## rocksalt MgO with 8 Mg replaced by Cd in a supercell of 16 formula units, single quasirandom supercell with P1 symmetry at zero stress, pseudocubic axes a, b, c from shortest to longest
PBEsol on r2SCAN+rVV10 geometries results
remark: not checked against measurements
mean Born dynamical charge of oxygen in the a direction: -2.23 e
average Born effective charge of O along the b axis: -2.23 e
mean Z*_cc(O): -2.23 e

## anatase TiO₂/HfO₂ (100) superlattice, 2 and 2 cation planes in turn, stress-free, space group Pmna, the ideal anatase cell's axes
PBEsol on r2SCAN+rVV10 geometries results
remark: not checked against measurements; functionals give different space groups
mean Born dynamical charge of oxygen in the a direction: -2.95 e
average Born effective charge of O along the b axis: -2.83 e
mean Z*_cc(O): -2.63 e

## (111) rs-MgO/rs-BeO SL, 1+1 cation planes per period, relaxed, R3 (#146), axes of the pseudocubic cell with a ≤ b ≤ c
PBEsol on r2SCAN+rVV10 geometries results
remark: not checked against measurements; the rock-salt cell is probably only metastable; the structure is a saddle, not a minimum
mean Born dynamical charge of oxygen in the a direction: -2.03 e
average Born effective charge of O along the b axis: -2.03 e
mean Z*_cc(O): -2.03 e